Calculated properties

| Crystal | Space group | System | Functional | Remark | Result |
|---|---|---|---|---|---|
| K3SiF7 | P4/mbm, no. 127 | conduction electrons | r2SCAN+SOC | - | Seebeck coefficient (1e+18 cm⁻³ doping, 300 K) -417 μV K⁻¹; Seebeck coefficient (1e+19 cm⁻³ doping, 300 K) -224 μV K⁻¹; Seebeck coefficient (1e+20 cm⁻³ doping, 300 K) -73 μV K⁻¹ |
| Sc2SnTe4 | C2/m | electrons | HSE06+SOC | - | Seebeck coefficient (1e+18 cm⁻³ doping, 300 K) -450 μV K⁻¹; Seebeck coefficient (1e+19 cm⁻³ doping, 300 K) -261 μV K⁻¹; Seebeck coefficient (1e+20 cm⁻³ doping, 300 K) -119 μV K⁻¹; Seebeck coefficient (1e+21 cm⁻³ doping, 300 K) -32 μV K⁻¹ |
| Ag2SnTeS2 | Imm2 | electrons | HSE06+SOC | - | Seebeck coefficient (1e+18 cm⁻³ doping, 300 K) -249 μV K⁻¹; Seebeck coefficient (1e+19 cm⁻³ doping, 300 K) -92 μV K⁻¹; Seebeck coefficient (1e+20 cm⁻³ doping, 300 K) -38 μV K⁻¹ |
| TlGaSe2 | I4/mcm, no. 140 | conduction electrons | r2SCAN+SOC | The undoped crystal's own electrons and holes change the coefficient by 10 μV/K or more up to 10¹⁸ per cm³ at 600 K and up to 10¹⁹ at 900 K, and the second set's often at heavier doping and lower temperature too. Those values hang on the gap, and on giving electrons and holes the same relaxation time. r2SCAN usually makes a gap too narrow. HSE06 gives these bands a gap of 0.73 eV | Seebeck coefficient (1e+18 cm⁻³ doping, 300 K) -379 μV K⁻¹; Seebeck coefficient (1e+19 cm⁻³ doping, 300 K) -192 μV K⁻¹; Seebeck coefficient (1e+20 cm⁻³ doping, 300 K) -65 μV K⁻¹ |
| Ho2O2Se | P-3m1, no. 164 | hole transport | r2SCAN+SOC | - | Seebeck coefficient (1e+18 cm⁻³ doping, 300 K) 484 μV K⁻¹; Seebeck coefficient (1e+19 cm⁻³ doping, 300 K) 290 μV K⁻¹; Seebeck coefficient (1e+20 cm⁻³ doping, 300 K) 124 μV K⁻¹; Seebeck coefficient (1e+21 cm⁻³ doping, 300 K) 36 μV K⁻¹ |
| Au3NbTe4 | P-43m, no. 215 | conduction electrons | r2SCAN+SOC | The undoped crystal's own electrons and holes change the coefficient by 10 μV/K or more up to 10¹⁸ per cm³ at 900 K, and the second set's often at heavier doping and lower temperature too. Those values hang on the gap, and on giving electrons and holes the same relaxation time. r2SCAN usually makes a gap too narrow. HSE06 gives these bands a gap of 1.46 eV | Seebeck coefficient (1e+18 cm⁻³ doping, 300 K) -701 μV K⁻¹; Seebeck coefficient (1e+19 cm⁻³ doping, 300 K) -503 μV K⁻¹; Seebeck coefficient (1e+20 cm⁻³ doping, 300 K) -308 μV K⁻¹; Seebeck coefficient (1e+21 cm⁻³ doping, 300 K) -134 μV K⁻¹ |
| RbH5P2O8 | C2/c, no. 15 | hole transport | r2SCAN+SOC | The holes are so heavy that they may hop rather than move in bands, which the calculation assumes | Seebeck coefficient (1e+18 cm⁻³ doping, 300 K) 818 μV K⁻¹; Seebeck coefficient (1e+19 cm⁻³ doping, 300 K) 620 μV K⁻¹; Seebeck coefficient (1e+20 cm⁻³ doping, 300 K) 421 μV K⁻¹; Seebeck coefficient (1e+21 cm⁻³ doping, 300 K) 220 μV K⁻¹ |
| In7AlSb8 | F-43m | electrons | r2SCAN+SOC | The undoped crystal's own electrons and holes change the coefficient by 10 μV/K or more up to 10¹⁸ per cm³ at 600 K and up to 10¹⁸ at 900 K, and the second set's often at heavier doping and lower temperature too. Those values hang on the gap, and on giving electrons and holes the same relaxation time. r2SCAN usually makes a gap too narrow. HSE06 gives these bands a gap of 0.38 eV | Seebeck coefficient (1e+18 cm⁻³ doping, 300 K) -71 μV K⁻¹; Seebeck coefficient (1e+19 cm⁻³ doping, 300 K) -32 μV K⁻¹ |
| AgCuAl2Te4 | I-4, no. 82 | conduction electrons | HSE06+SOC | - | Seebeck coefficient (1e+18 cm⁻³ doping, 300 K) -256 μV K⁻¹; Seebeck coefficient (1e+19 cm⁻³ doping, 300 K) -101 μV K⁻¹; Seebeck coefficient (1e+20 cm⁻³ doping, 300 K) -68 μV K⁻¹; Seebeck coefficient (1e+21 cm⁻³ doping, 300 K) -54 μV K⁻¹ |
| ZnInAlF6 | Imma, no. 74 | hole transport | r2SCAN+SOC | The holes are so heavy that they may hop rather than move in bands, which the calculation assumes | Seebeck coefficient (1e+18 cm⁻³ doping, 300 K) 774 μV K⁻¹; Seebeck coefficient (1e+19 cm⁻³ doping, 300 K) 575 μV K⁻¹; Seebeck coefficient (1e+20 cm⁻³ doping, 300 K) 377 μV K⁻¹; Seebeck coefficient (1e+21 cm⁻³ doping, 300 K) 175 μV K⁻¹ |
| KCd(NO2)3 | R3, no. 146 | conduction electrons | r2SCAN+SOC | The electrons are so heavy that they may hop rather than move in bands, which the calculation assumes | Seebeck coefficient (1e+18 cm⁻³ doping, 300 K) -826 μV K⁻¹; Seebeck coefficient (1e+19 cm⁻³ doping, 300 K) -627 μV K⁻¹; Seebeck coefficient (1e+20 cm⁻³ doping, 300 K) -428 μV K⁻¹; Seebeck coefficient (1e+21 cm⁻³ doping, 300 K) -227 μV K⁻¹ |
| CdSnSbP | I2_12_12_1, no. 24 | hole transport | HSE06+SOC | - | Seebeck coefficient (1e+18 cm⁻³ doping, 300 K) 331 μV K⁻¹; Seebeck coefficient (1e+19 cm⁻³ doping, 300 K) 179 μV K⁻¹; Seebeck coefficient (1e+20 cm⁻³ doping, 300 K) 86 μV K⁻¹; Seebeck coefficient (1e+21 cm⁻³ doping, 300 K) 31 μV K⁻¹ |